Computed values

compound & symmetry & case & functional & remark & result \\
\hline
HfO2 & Pca21 & Sc on Hf's site next to Si on Hf's site, charge -2, spin 1/2, about C1 symmetry, nucleus: Hf with 7 O at 2.09 to 2.23 Å, 3.32 Å from the atom with the most spin & PBEsol on HSE06 geometries & the electron may be partly the host's own & net spin on the atom (in its Voronoi cell) 0.006 electrons \\
3C-SiC & F-43m & molybdenum substitutional on silicon, 3C polytype, charge +1, spin 1/2, about D2d symmetry, nucleus: Si with 4 C at 1.87 to 1.90 Å, 3.13 Å from the atom with the most spin, mean of 8 alike & r²SCAN on HSE06 geometries & - & net spin on the atom (in its Voronoi cell) 0.016 electrons \\
Si & - & defect pair of a tellurium substitutional and a gallium substitutional, charge 0, spin 1/2, about C3v symmetry, nucleus: Si with 4 Si at 2.36 Å, 4.48 Å from the atom with the most spin, mean of 3 alike, the higher in isotropic coupling's size of 2 such & HSE06 hybrid DFT & the cell is far too small for this state; sensitive to the k-mesh & net spin on the atom (in its Voronoi cell) 0.003 electrons; net s spin on the atom (in its PAW sphere) 0.002 electrons \\